First-principles data

[GGA-PBE] cubic AlS8V4 (space group F-43m, no. 216): calculated band gap = 0.00 eV
[PBE+D3(BJ)] B4 MgO, +2.4% strain applied along the [0001] axis: energy relative to the unstrained cell = 1.225 meV/atom, uniaxial stress, positive in tension = 1.671 GPa